optB86b-vdW gives a bilayer of WSSe (S-W-Se from the bottom) on MoSSe (S-Mo-Se from the bottom) midway between AbA BcB and AbA CaC stacking (sites lettered from the bottom, anions in capitals, strained to a common lattice) (remark: not checked against measurements) an electrostatic potential step (vacuum above minus below) of 1424.5 mV. r2SCAN gives an In atom (with a share of the trapped electrons; neighbours O at 2.20, 2.22, 2.23, 2.41 and 2.61 Å; nearest metal Ga at 2.82 Å; 6.3 Å from the defect) at an O vacancy holding one H (charge -1; as H on metal; the missing O was bonded to 3 In and 1 Ga; nearest metals Ga at 2.0 Å, In at 2.3 Å, In at 2.3 Å, In at 2.8 Å and Zn at 3.5 Å) in amorphous In-Ga-Zn-O (In:Ga:Zn = 3:2:1) (remark: a learned potential made the glass; it may ionize in a larger cell; metals trap two of the electrons, and in HSE06 such forms are almost never as stable as charge +1; includes a lasting rearrangement of the glass) a gain of s electrons in the atom's sphere (relative to the same atom without the defect) of 0.10. RPBE on r2SCAN geometries predicts that titanium interstitial in amorphous Ta50C25N25 (relaxed from the largest voids, mean over sites) (remark: not checked against measurements; a learned potential made the glass; the glass settled further at some sites) has a solution energy (against bulk Ti) of -1.19 eV. PBEsol ΔSCF on r2SCAN+rVV10 geometries gives a surface O atom (bonded to Sn, and to Si of the adsorbate; accepting an H bond from O; level with the adsorbate-free surface's top heavy atom) beside the adsorbed product of the step O-H* + SiMe3(NMe2) → O-SiMe3* + HNMe2 on hydroxylated rutile SnO2(110), with 4.7 terminal OH and 4.7 bridging OH per nm² (coverage 0.78 per nm²) (remark: its lab check passed, but had no case like this; the product may have lower forms) a core-level O 1s binding energy (from the vacuum level of the adsorbate-free surface, calibrated to one measured line) of 535.71 eV and a core-level O 1s binding-energy shift (relative to the substrate's own line) of -0.23 eV. r2SCAN ΔSCF on HSE06 geometries predicts that an O atom (bonded to 2 Si at 1.60 to 1.67 Å with an angle of 137°; 3.2 Å from the defect's centre; 1.0 Å into the amorphous SiO2 from the Si/SiO2 interface at the channel's lower face) at a Si dangling bond (backed by three Si) (charge -1; 0.4 Å into the Si from the Si/SiO2 interface at the channel's lower face) in a stack of Al-incorporated HfO2/SiO2 on Si(001) (remark: atoms' shifts narrowly missed their lab check; one small model of the interface) has a core-level O 1s binding-energy shift (relative to the mean line inside the amorphous SiO2 on the channel's upper face without the defect) of -1.14 eV. HSE06 on r2SCAN+rVV10 geometries predicts that layered hexagonal (held flat) AlN with Sc on 41.7% of the cation sites (clamped to the wurtzite phase's (0001) plane at +2% biaxial strain, one quasi-random Al28Sc20N48 cell) (remark: this method missed its lab check) has a computed band gap (counting any defect levels) of 2.34 eV. LC-ωPBE-D3(BJ)/SMD//B3LYP-D4 with no outer waters gives the aqueous equilibrium [Ce(H2O)8]³⁺ + NO3⁻ ⇌ [Ce(NO3)(H2O)8]²⁺ (ligand, in any protonation state: nitrate) (remark: the same calculation in ωB97M-V/SMD missed its lab check; the method's mean absolute error on like measurements is 8.8 log units) a log10 of the binding constant at 25 °C of -0.8. rev-vdW-DF2//r2SCAN+rVV10 gives the reaction MeSH → CH3S* + H* (by C-H scission; MeSH = methanethiol) on bare W(110) slab (1.13 nm² cell) (remark: r2SCAN+rVV10 missed its lab check on barriers) an activation barrier (from the adsorbed state) of 0.74 eV and a transition-state energy (relative to the separated reactants) of -0.90 eV.